Calculated properties

## bare MgO (100) substrate, surface Mg atom (bonded to 5 O, and to O of the adsorbate; 0.1 Å above the adsorbate-free surface's top heavy atom; one of 2 alike) beside intact adsorbed CO2, θ = 0.71 nm⁻²
PBEsol ΔSCF on r²SCAN+rVV10 geometries results
remark: its calibration, in a metal, may not carry over
core-level Mg 2p3/2 binding energy (from the vacuum level of the adsorbate-free surface, calibrated to one measured line): 53.80 eV